Calculated properties

GeBr₄ (space group I4̄2m) by HSE06+D3 => calculated band gap 4.43 eV